Compound & Symmetry & Case & Functional & Surface energy per unit area [J/m^2] \\
\hline
CoIr14Ga16 & Fm-3m & (331) surface, no spin & r²SCAN & 1.49 \\